Computed values

| formula | system | functional | remark | result |
|---|---|---|---|---|
| a free-standing (111) film of 6 cation layers cut from polar orthorhombic (Pca21) ZrO2 | polar axis c, with 1 × (OH⁻ added on the positive face and H⁺ added on the negative face), doped with 2 N for O and 1 O vacancy per 46 Å² cell, dopants in the middle layers | r²SCAN+rVV10 | not checked against measurements; the doped film is only metastable; sensitive to the arrangement of H; the k-mesh can miss a band edge | ionization energy at the positive polar face 6.54 eV; ionization potential of the negatively polarized surface 5.92 eV; EA (positive polar face) 2.67 eV; χ (P⁻ surface) 2.05 eV; calculated VBM–CBM gap (counting any surface states) 3.87 eV |
| free-standing HfO2 slab (parent phase: polar orthorhombic Pca21, orientation: (111), cation layers: 6) | polar axis ∥ c, per 1×2 cell of 90 Å²: 2 OH⁻ on the positive face, 2 H⁺ on the negative face, 2 Y-for-Hf substitutions, 1 O vacancy, with Y in the surface cation layer at the negative end of the polarization | r²SCAN+rVV10 | not checked against measurements; sensitive to the arrangement of H; the k-mesh can miss a band edge | ionization energy at the positive polar face 6.51 eV; ionization potential of the negatively polarized surface 5.68 eV; EA (positive polar face) 2.09 eV; χ (P⁻ surface) 1.26 eV; calculated VBM–CBM gap (counting any surface states) 4.42 eV |
| free-standing (101) slab of tetragonal (P42/nmc) Hf0.5Zr0.5O2 with 6 cation layers | indexed on a 3.6 × 3.6 × 5.2 Å cell, Hf and Zr in alternate planes, with 2 H2O taken up on each face, doped with 2 N for O and 1 O vacancy per 45 Å² cell, dopants in the outermost cation layer at the face with the higher vacuum level before doping | one-shot HSE06 on r²SCAN+rVV10 orbitals and geometries | not checked against measurements; sensitive to the arrangement of H; the k-mesh can miss a band edge | ionisation energy at the face with the higher vacuum level before doping 6.13 eV; ionisation energy at the face with the lower vacuum level before doping 6.48 eV; electron affinity at the face with the higher vacuum level before doping 1.25 eV; χ, face with the lower vacuum level pre-doping 1.60 eV; calculated VBM–CBM gap (counting any surface states) 4.88 eV |
| unsupported GaN(110) film (NaCl structure, Fm-3m, 10 cation layers) | (2×2) cell, 3 H2O(ads)/50 Å² on each side | one-shot HSE06 on r²SCAN+rVV10 orbitals and geometries | this method missed its lab check; the film's outer layers changed phase; sensitive to the arrangement of H; the k-mesh can miss a band edge | average bulk-referenced IP of the two surfaces 4.29 eV |
| a free-standing (011) film of 5 cation layers cut from polar orthorhombic (Pmn21) HfO2 | indexed on a 3.4 × 5.1 × 3.8 Å cell, with 2 × (O replaced by 2 F) on each face per 43 Å² cell, faces named by its polarization as cut | one-shot HSE06 on r²SCAN+rVV10 orbitals and geometries | not checked against measurements; the film left that phase as it relaxed, and what it became depends on the search; the k-mesh can miss a band edge | ionization energy at the positive polar face 9.28 eV; ionization potential of the negatively polarized surface 9.28 eV; EA (positive polar face) 3.12 eV; χ (P⁻ surface) 3.12 eV; calculated VBM–CBM gap (counting any surface states) 6.16 eV |
| unsupported 6-cation-layer ZrO2 (-111) slab cleaved from the monoclinic P21/c phase | unpassivated, 44 Å² cell containing 2 Ga_Zr and 1 oxygen vacancy, dopants in the second cation layer from the surface | one-shot HSE06 on r²SCAN+rVV10 orbitals and geometries | not checked against measurements; the k-mesh can miss a band edge | ionization energy (IE) on the side nearer the dopant atoms 7.70 eV; ionization energy at the surface far from the dopants 7.59 eV; electron affinity (E_vac − E_C), near-dopant face 2.60 eV; depth of the conduction band minimum below the vacuum level of the far face 2.49 eV; calculated VBM–CBM gap (counting any surface states) 5.10 eV |
| unsupported w-AlN(0001) film (P6_3mc, 7 cation layers) | p(2×2), +P face capped with 3 OH⁻ and −P face with 3 H⁺, 1 Y on Al sites per 33 Å², dopants in the central layers | r²SCAN+rVV10 | not checked against measurements; sensitive to the arrangement of H; the k-mesh can miss a band edge | ionization energy at the positive polar face 5.38 eV; ionization potential of the negatively polarized surface 3.69 eV; EA (positive polar face) 2.47 eV; χ (P⁻ surface) 0.79 eV; calculated VBM–CBM gap (counting any surface states) 2.91 eV |
| unsupported 6-cation-layer Hf0.5Zr0.5O2 (001) slab cleaved from the monoclinic P21/c phase | Hf/Zr alternating planes, 2×1 cell, bare surfaces, 1 Mg_Hf and 1 V_O per 53 Å² cell, dopants in the surface cation layer of the face whose vacuum level was lower before doping | one-shot HSE06 on r²SCAN+rVV10 orbitals and geometries | not checked against measurements; the k-mesh can miss a band edge | ionisation energy at the face with the higher vacuum level before doping 8.75 eV; ionisation energy at the face with the lower vacuum level before doping 7.69 eV; electron affinity at the face with the higher vacuum level before doping 3.26 eV; χ, face with the lower vacuum level pre-doping 2.20 eV; calculated VBM–CBM gap (counting any surface states) 5.49 eV |
| free-standing Hf0.5Zr0.5O2 slab (parent phase: polar orthorhombic Pca21, orientation: (111), cation layers: 6) | P along c, Hf/Zr alternating planes, 1×2, +P face capped with 2 OH⁻ and −P face with 2 H⁺, 2×La_Hf and 1×V_O per 91 Å² cell, dopants in the centre layers | one-shot HSE06 on r²SCAN+rVV10 orbitals and geometries | not checked against measurements; sensitive to the arrangement of H; the k-mesh can miss a band edge | ionization energy at the positive polar face 7.30 eV; ionization potential of the negatively polarized surface 6.67 eV; EA (positive polar face) 2.19 eV; χ (P⁻ surface) 1.55 eV; calculated VBM–CBM gap (counting any surface states) 5.12 eV |
| substrate-free TiO2 film (tetragonal rutile, P42/mnm) with (001) orientation and 10 layers of cations | 2×2 cell (84 Å²), 2 O on each side, each exchanged for 2 Cl | r²SCAN+rVV10 | not checked against measurements; the k-mesh can miss a band edge | ionization energy averaged over both surfaces 8.13 eV; mean electron affinity of the two faces 5.75 eV; calculated VBM–CBM gap (counting any surface states) 2.38 eV |
| a free-standing (100) film of 6 cation layers cut from β (C2/m) Ga2O3 | indexed on a 12.2 × 3.0 × 5.8 Å cell, 2×1 cell, bare, doped with 1 Al for Ga per 35 Å² cell, dopants in the second cation layer | r²SCAN+rVV10 | not checked against measurements; the k-mesh can miss a band edge | ionization energy (IE) on the side nearer the dopant atoms 7.35 eV; ionization energy at the surface far from the dopants 7.35 eV; electron affinity (E_vac − E_C), near-dopant face 4.39 eV; depth of the conduction band minimum below the vacuum level of the far face 4.39 eV; calculated VBM–CBM gap (counting any surface states) 2.96 eV |
| free-standing (101) slab of tetragonal (P42/nmc) ZrO2 with 6 cation layers | indexed on a 3.6 × 3.6 × 5.2 Å cell, with 2 H2O taken up on each face, doped with 1 La for Zr and 1 interstitial H per 45 Å² cell, dopants in the second cation layer | one-shot HSE06 on r²SCAN+rVV10 orbitals and geometries | not checked against measurements; sensitive to the arrangement of H; the k-mesh can miss a band edge | ionization energy (IE) on the side nearer the dopant atoms 7.65 eV; ionization energy at the surface far from the dopants 7.61 eV; electron affinity (E_vac − E_C), near-dopant face 2.02 eV; depth of the conduction band minimum below the vacuum level of the far face 1.98 eV; calculated VBM–CBM gap (counting any surface states) 5.63 eV |
| substrate-free TiO2 film (tetragonal rutile, P42/mnm) with (110) orientation and 6 layers of cations | 2×1 cell, bare faces, 1 zinc in place of titanium and 1 oxygen vacancy per 38 Å² cell, dopants in the middle layers | one-shot HSE06 on r²SCAN+rVV10 orbitals and geometries | not checked against measurements; the k-mesh can miss a band edge | ionisation energy on the higher-vacuum-level side 8.44 eV; ionisation potential referenced to the lower of the two faces' vacuum levels 8.14 eV |
| substrate-free GeO2 film (tetragonal rutile, P42/mnm) with (101) orientation and 6 layers of cations | (2×1) cell, 2 HF(ads)/46 Å² on each side | one-shot HSE06 on r²SCAN+rVV10 orbitals and geometries | this method missed its lab check; sensitive to the arrangement of H; the k-mesh can miss a band edge | average bulk-referenced IP of the two surfaces 9.04 eV |